## Mg2RuRh (I4/mmm, No. 139)
DFT (r2SCAN) results
total magnetic moment per atom: 0.30 Bohr magnetons per atom

## NbNiP (Pnma)
DFT (r2SCAN) results
compression modulus: 234 GPa

## MgSe (I4/m, No. 87), non-spin-polarized
r²SCAN+rVV10 results
crystal density: 4.06 g/cm^3
atomisation energy per atom: 3.69 eV per atom
measured: MgSe (phase not stated): density = 4.21 g/cm³, cohesive energy = 662 kJ/mol (heats of formation)

## NaLa2SbO6 (P2_1/c, No. 14)
hybrid DFT (HSE06) results
calculated min. direct gap: 5.98 eV

## Sm2OS2 (P21/c)
hybrid DFT (HSE06) results
remark: 4f levels left out
calculated E_gap: 3.37 eV

## Zn2GaSbN4 (Pna2_1, No. 33)
hybrid DFT (HSE06) results
calculated min. direct gap: 1.91 eV

## AgPH2S (P2_1/c, No. 14)
DFT (r2SCAN) results
compression modulus: 23 GPa

## alpha-P4S4
r²SCAN+rVV10 results
formation energy: -0.16 eV per atom
measured: P4S4 (phase not stated): formation enthalpy = -170.5 kJ/mol, or -0.2209 eV/atom (298 K)

## LiBiS2 (R-3m, No. 166)
r²SCAN+rVV10 results
average volume per atom: 21.2 Å³/atom

## ScTi2V3Ga3C3 (Cmc21)
DFT (r2SCAN) results
rigidity modulus: 112 GPa
Young's modulus E: 270 GPa

## Co3RuPd2 (P4mm, No. 99)
DFT (r2SCAN) results
compression modulus: 198 GPa

## Ag5Al6O12 (P-62m, No. 189)
DFT (r2SCAN) results
average volume per atom: 11.2 Å³/atom

## Y2Th4SnSe12 (C2/m)
DFT (r2SCAN) results
rigidity modulus: 12 GPa
Young's modulus E: 30 GPa

## Rh2WO6 (P-31m), (2-1-12) surface
DFT (PBEsol) results
WF: 5.62 eV

## Ca3Ga2Te2O12 (I-42d, No. 122), (001) face
DFT (r2SCAN) results
remark: may be polar
surface formation energy: 1.19 J m⁻²

## SrPbSiO5 (C2/c, No. 15)
DFT (r2SCAN) results
formation energy: -2.38 eV per atom